DFT results

TiVCN (space group R3m, no. 160) was studied in SevenNet-l3i5 (machine-learned potential) (remark: without LO-TO splitting), where its highest optical phonon frequency at Γ equals 648 cm^-1.
Within r²SCAN, Mg$_3$CaSe$_4$ (space group Cm, no. 8) (pressure: 2 GPa) is found to have an ε$_s$ of 10.4.
NiRhCaGe$_2$ (space group I$\bar{4}$m2, no. 119) was studied in PBEsol (remark: without LO-TO splitting), where its highest optical phonon frequency at Γ equals 271 cm^-1.
SnSi$_9$ (space group Imm2, no. 44) was studied in PBEsol, where its E$_{form}$ equals 0.05 eV atom⁻¹.